Calculated properties

When Ag₂CdTiSSe₃ (space group Amm2) is calculated with MACE-MPA-0 (machine-learned potential), the incompressibility is 34 GPa.
We ran GGA-PBEsol on MoCr₅AlGa (space group Pmm2) ((001) plane strained biaxially by +1.2%) and found that its average volume per atom is 12 Å³/atom.
We ran rMS-RPBEl on Cu6SiO8 (space group Fm-3m) (at 6 GPa) and found that its average DOS within approximately ±0.4 eV of the Fermi level is 0.425 states/eV per atom.
When Y₆IrSe₁₂ (space group R3̄) is calculated with r²SCAN, the density ρ is 5.581 g cm⁻³, the average nearest-neighbour interatomic distance is 2.701 Å, the a is 12.22 Å and the lattice constant c is 11.55 Å.